DFT results

Within PET-MAD-S 1.6 (machine-learned potential), Au6Zn2Cu (space group P-1) (remark: doubtful: the cell and its end members may not have kept one structure) is found to have an energy of mixing from Au2Cu and Au2Zn in the C2/m structure of -11.34 meV/atom.
Within LDA, Au6ZnCu2 (space group P-1) (remark: doubtful: it includes the strain energy of another functional's geometry) is found to have an energy of mixing from Au2Cu and Au2Zn in the C2/m structure of -20.60 meV/atom.